Within r2SCAN meta-GGA, Zn3MoO6 (space group R3) is found to have an incompressibility of 97 GPa. CuAsO3 (space group C2/m) was studied in r2SCAN meta-GGA, where its incompressibility equals 125 GPa. NaBiReTcO6 (space group R3) was studied in r2SCAN meta-GGA, where its incompressibility equals 146 GPa. Within r2SCAN meta-GGA, Mn2Co3Ir (space group P3m1) is found to have an incompressibility of 166 GPa. Within r2SCAN meta-GGA, U2OsGa3 (space group P6_3/mmc) is found to have an incompressibility of 120 GPa. La2FeVO6 (space group P-1) was studied in r2SCAN+U, where its incompressibility equals 166 GPa. Within r2SCAN+U, MnFe4W3O16 (space group C2) is found to have an incompressibility of 169 GPa. Within r2SCAN meta-GGA, MnFeSi (space group Pnma) is found to have an incompressibility of 169 GPa. Within r2SCAN meta-GGA, Li3Y2InF12 (space group I4_1/a) is found to have an incompressibility of 91 GPa. NaLi4Sc6Cr3O6(CO3)10 (space group P-1) was studied in r2SCAN meta-GGA, where its incompressibility equals 70 GPa. Na2BaMgI6 (space group R3) was studied in r2SCAN meta-GGA, where its incompressibility equals 17 GPa. Within GGA-PBEsol, V2SnC MAX phase is found to have an incompressibility of 147 GPa.